r2SCAN predicts that V2GeC MAX phase has an Allen-Dynes logarithmic average frequency ωln calculated with the r2SCAN functional of 31.8 meV, a defect-free London length λL with the r2SCAN functional of 58 nm, a r2SCAN superconducting coherence length in the clean limit of 160 nm, a r2SCAN superconducting gap anisotropy on the Fermi surface of 81 % and an electron–phonon coupling constant times mean square phonon energy in r2SCAN of 942 meV².
r2SCAN predicts that Ir3Si2 (P-3m1) has an Allen-Dynes logarithmic average frequency ωln calculated with the r2SCAN functional of 16.5 meV and an electron–phonon coupling constant times mean square phonon energy in r2SCAN of 109 meV².